DFT results

With HSE12s, we obtain for Zn₄Cu₅Ag (space group #123) a density of states within about 0.2 eV of the Fermi level of 0.212 states/eV per atom.